DFT results

Compound	Symmetry	Case	Method	Calculated band gap [eV]	measured
Y2MoO6	I-42m, No. 121	-	LDA	3.62	-
CdHgSTe	Pmm2, No. 25	under biaxial strain of +1.6% in the (001) plane	PBEsol0	1.10	-
Hf2ZrN	Cmmm	-1.2% uniaxial strain along [010]	r2SCAN	0.00	-
In7P6Sb	R3m, No. 160	-	HISS	0.36	-
NiPt2Rh	P4/mmm	-	r2SCAN	0.00	-
AgGaSe2	Pmn2_1, No. 31	-	vdW-DF3-opt2	0.00	AgGaSe2 (I-42d): band gap 1.8 eV
Ba2MgCrO6	Fm-3m	-	PBEsol	0.53	-
WRuN	P2/m	-	HSE06	0.00	-
BaSr2CdTe4	P2/m, No. 10	-	rSCAN	1.03	-
Ga4PAs2Sb	Amm2, No. 38	-	PBE0	1.15	-
Al2CO	I-42d, No. 122	-	r2SCAN	2.32	-
Hf2Ti2O	P4/mmm, No. 123	-1% strain applied along the [110] axis	rSCAN	0.00	-
Mg2Pb3S5	R-3m, No. 166	-	SCAN+rVV10	0.49	-
VZrCN	R-3m, No. 166	-	PBEsol+DMFT	0.00	-
SnPb4SeTe4	C2/m, No. 12	-	revPBE0	1.43	-
Na2GeN2	I4/mmm	-0.75% biaxial strain in the (100) plane	GLLB-SC	2.06	-
Mg2SeS	P4/nmm	2 + 2 superlattice	LDA	2.06	-
InGaPAs	P3m1, No. 156	using the InAlPAs cell parameters	PBEsol	0.25	-
TaW2S4	C2/m, No. 12	using the VW2S4 cell parameters	HSE06	0.00	-
Mg2CdZnTe4	Pmm2	+3.38% shear strain between [010] and [100]	WC	1.33	-
Zr2PdSi2	Immm	-	HISS	0.00	-
Ag2CdSiSeTe3	Cm, No. 8	-3.6% biaxial (100) strain at constant perpendicular cell length	HSE06	1.35	-
CsRbK4Te2H2	I4/mmm	-4.5% uniaxial strain along [110]	HSE06	3.09	-
TiSiC2	P-4m2, No. 115	-	r²SCANh	1.50	-